r2SCAN+rVV10 gives monoclinic Mg3Be4Te7 (P2_1) a ΔHf of -0.67 eV atom⁻¹.
r2SCAN gives a (010) slab of orthorhombic Zr2IrPtAuHg (Amm2) a surface energy σ of 1.31 J m-2.
r2SCAN+rVV10 predicts that a (100) slab of monoclinic CuIrTe4 (P2_1/c) has an ionization energy of 4.48 eV.
r2SCAN+rVV10 gives monoclinic RbY5Te14 (C2/c) a ΔHf of -1.18 eV atom⁻¹.
HSE06 gives triclinic GaVO4 (gallium orthovanadate) (P-1) a theoretical Eg of 4.70 eV.
optB86b-vdW predicts that rhombohedral W3MoAs8Te8 (R3m) has a mass per unit volume of 7.46 g/cm^3 and a formation energy with respect to competing phases of 30 meV/atom.
r2SCAN+rVV10, against HSE06's band edges predicts that S on Cl's site in Si2AsPCl2 (P3) has an energy separation between the deepest defect level and the nearest band edge of 1.60 eV, a photon energy at the acceptor emission maximum of 1.22 eV and a classical capture barrier height in the configuration coordinate diagram of 0.99 eV.
r2SCAN+rVV10 predicts that KIr4Al3Ge (P4/nmm) has a ΔHf of -0.75 eV atom⁻¹.
r2SCAN+rVV10 predicts that orthorhombic KYGeS3 (Pnma) has a formation energy with respect to competing phases of 71 meV/atom and an E_coh of 4.62 eV atom⁻¹.
r2SCAN predicts that the (0001) surface of RaCuAl4Si2 (R-3m) has a surface energy σ of 0.80 J m-2.
HSE06 predicts that cubic RhBe2Al (Fm-3m) has a theoretical Eg of 0.00 eV.
r2SCAN gives cubic Hf6Zn6N (Fd-3m) a mass per unit volume of 11.64 g/cm^3, a formation energy with respect to competing phases of -6 meV/atom, an E_coh of 4.54 eV atom⁻¹ and a total DOS at the Fermi energy of 0.80 per eV per atom.